Simulation summary

DFT (PBEsol) run on Pb3C2Ge (P3m1) finished: unit-cell edge length a = 3.694 angstrom, c-axis lattice parameter = 22.21 angstrom, mass density = 9.087 g cm⁻³, average nearest-neighbour interatomic distance = 2.427 angstrom, shortest Pb–neighbor distance in the first coordination shell = 2.271 angstrom, longest center-to-vertex distance in the Pb coordination polyhedron = 3.135 angstrom
DFT (PBEsol) run on ordered PbZr0.5Ti0.5O3 (R3m) finished: unit-cell edge length a = 5.707 angstrom, c-axis lattice parameter = 14.17 angstrom, mass density = 8.097 g cm⁻³, average nearest-neighbour interatomic distance = 2.057 angstrom, shortest Pb–neighbor distance in the first coordination shell = 2.459 angstrom, longest center-to-vertex distance in the Pb coordination polyhedron = 2.489 angstrom
DFT (PBE) run on yttrium tantalum oxide (YTaO4) (C2/m), -2% [100] uniaxial strain finished: unit-cell edge length a = 13.30 angstrom, b-axis length = 4.018 angstrom, c-axis lattice parameter = 7.208 angstrom, mass density = 5.994 g cm⁻³, average nearest-neighbour interatomic distance = 1.980 angstrom, shortest Ta–neighbor distance in the first coordination shell = 1.846 angstrom; vs experiment: unstrained YTaO4 (phase not stated): density 7.5 g/cm³ (Nb-activated phosphor)
DFT (PBE) run on MnFeSn4 intermetallic (I422) finished: unit-cell edge length a = 6.607 angstrom, c-axis lattice parameter = 5.383 angstrom, mass density = 8.276 g cm⁻³, average nearest-neighbour interatomic distance = 2.774 angstrom